Computed values

gadolinium copper silver oxide (Gd3Cu2AgO6) [C2/m, #12]
functional: HSE06
longitudinal speed of sound in a polycrystal: 4.888 km/s
transverse speed of sound in a polycrystal: 2.241 km/s
elastic Debye temperature: 295.2 K

Ga2Al2P3Sb [C2]
functional: SG4
longitudinal speed of sound in a polycrystal: 5.870 km/s
transverse speed of sound in a polycrystal: 3.294 km/s
elastic Debye temperature: 389.6 K